Computed values

Crystal & Space group & Case & Functional & Remark & Result \\
\hline
cubic ZrNi$_{4}$Zn & F$\bar{4}$3m & uniaxial [001] strain of +1.6% & DFT-PBEsol & - & DOS within ~0.2 eV of E$_{F}$ 0.621 states/eV per atom; total energy per atom referenced to zero strain 1.519 meV atom⁻¹; axial stress under uniaxial loading (tensile positive) 2.647 GPa \\
TiTa2Nb2N5 & I4/mmm & - & DFT-r2SCAN & doubtful & DOS within ~0.2 eV of E$_{F}$ 0.407 states/eV per atom \\